First-principles data

When gaseous RuBr (name: ruthenium monobromide) is calculated with ωB97M-V without VV10//ωB97X-D3(BJ) (remark: not checked against measurements), the static isotropic electronic polarizability α_iso is 9.33 Å³.
We ran ωB97M-V without VV10//ωB97X-D3(BJ) on gaseous SiH3(NCO) (name: (isocyanato)silane) (remark: not checked against measurements) and found that its static isotropic electronic polarizability α_iso is 7.28 Å³.
We ran ωB97M-V without VV10//ωB97X-D3(BJ) on gaseous BiMe3 (name: trimethylbismuth) (remark: not checked against measurements) and found that its static isotropic electronic polarizability α_iso is 13.6 Å³.
When gaseous MoCpCl2 (name: dichloro(cyclopentadienyl)molybdenum) is calculated with ωB97M-V without VV10//ωB97X-D3(BJ) (remark: not checked against measurements), the static isotropic electronic polarizability α_iso is 17.7 Å³.
We ran ωB97M-V without VV10//ωB97X-D3(BJ) on gaseous InCl2(OCH2CF3) (name: dichloro(2,2,2-trifluoroethoxo)indium) (remark: not checked against measurements) and found that its static isotropic electronic polarizability α_iso is 13.5 Å³.
We ran ωB97M-V without VV10//ωB97X-D3(BJ) on gaseous InCl3(PMe3) (name: trichloro(trimethylphosphine)indium) (remark: not checked against measurements) and found that its static isotropic electronic polarizability α_iso is 21.0 Å³.
We ran ωB97M-V without VV10//ωB97X-D3(BJ) on gaseous RhCl2(OH) (name: dichloro(hydroxo)rhodium) (remark: not checked against measurements; a ground state's spin is unsure) and found that its static isotropic electronic polarizability α_iso is 10.9 Å³.
When gaseous WCl4 (name: tungsten tetrachloride) is calculated with ωB97M-V without VV10//ωB97X-D3(BJ) (remark: not checked against measurements), the static isotropic electronic polarizability α_iso is 15.3 Å³.
When gaseous GeCl3(NMe2) (name: trichloro(dimethylamino)germane) is calculated with ωB97M-V without VV10//ωB97X-D3(BJ) (remark: not checked against measurements), the static isotropic electronic polarizability α_iso is 15.5 Å³.
We ran ωB97M-V without VV10//ωB97X-D3(BJ) on gaseous FNO2 (name: nitryl fluoride) (remark: not checked against measurements) and found that its static isotropic electronic polarizability α_iso is 3.32 Å³.
When gaseous InF3(NCMe) (name: (acetonitrile)trifluoroindium) is calculated with ωB97M-V without VV10//ωB97X-D3(BJ) (remark: not checked against measurements), the static isotropic electronic polarizability α_iso is 8.94 Å³.
We ran ωB97M-V without VV10//ωB97X-D3(BJ) on gaseous Nb(O)H2 (name: dihydridooxoniobium) (remark: not checked against measurements) and found that its static isotropic electronic polarizability α_iso is 7.95 Å³.
When gaseous In(MeCp) (name: (methylcyclopentadienyl)indium) is calculated with ωB97M-V without VV10//ωB97X-D3(BJ) (remark: not checked against measurements), the static isotropic electronic polarizability α_iso is 16.5 Å³.
We ran ωB97M-V without VV10//ωB97X-D3(BJ) on gaseous Sc(SiH3)Cl2 (name: dichloro(silyl)scandium) (remark: not checked against measurements) and found that its static isotropic electronic polarizability α_iso is 14.9 Å³.
When gaseous TaH2F3 (name: trifluorodihydridotantalum) is calculated with ωB97M-V without VV10//ωB97X-D3(BJ) (remark: not checked against measurements), the static isotropic electronic polarizability α_iso is 6.46 Å³.
We ran ωB97M-V without VV10//ωB97X-D3(BJ) on gaseous CuCp(N2) (name: (cyclopentadienyl)(dinitrogen)copper) (remark: not checked against measurements) and found that its static isotropic electronic polarizability α_iso is 14.1 Å³.
We ran ωB97M-V without VV10//ωB97X-D3(BJ) on gaseous Mo(C4H6) (name: (butadiene)molybdenum) (remark: not checked against measurements; a ground state's spin is unsure) and found that its static isotropic electronic polarizability α_iso is 14.0 Å³.
We ran ωB97M-V without VV10//ωB97X-D3(BJ) on gaseous SiCpCl (name: chloro(cyclopentadienyl)silicon) (remark: not checked against measurements) and found that its static isotropic electronic polarizability α_iso is 14.9 Å³.
We ran ωB97M-V without VV10//ωB97X-D3(BJ) on gaseous WCl3(OH) (name: trichloro(hydroxo)tungsten) (remark: not checked against measurements) and found that its static isotropic electronic polarizability α_iso is 13.4 Å³.
We ran ωB97M-V without VV10//ωB97X-D3(BJ) on gaseous HfCp(OMe)2 (name: (cyclopentadienyl)dimethoxohafnium) (remark: not checked against measurements) and found that its static isotropic electronic polarizability α_iso is 20.0 Å³.
We ran ωB97M-V without VV10//ωB97X-D3(BJ) on gaseous SI (name: sulfur monoiodide) (remark: not checked against measurements) and found that its static isotropic electronic polarizability α_iso is 8.45 Å³.
When gaseous CoF(CO)2 (name: dicarbonylfluorocobalt) is calculated with ωB97M-V without VV10//ωB97X-D3(BJ) (remark: not checked against measurements), the static isotropic electronic polarizability α_iso is 8.30 Å³.
We ran ωB97M-V without VV10//ωB97X-D3(BJ) on gaseous GaH3(NH3) (name: amminetrihydridogallium) (remark: not checked against measurements) and found that its static isotropic electronic polarizability α_iso is 7.10 Å³.
We ran ωB97M-V without VV10//ωB97X-D3(BJ) on gaseous SiHMe(OEt) (name: ethoxohydrido(methyl)silicon) (remark: not checked against measurements) and found that its static isotropic electronic polarizability α_iso is 11.4 Å³.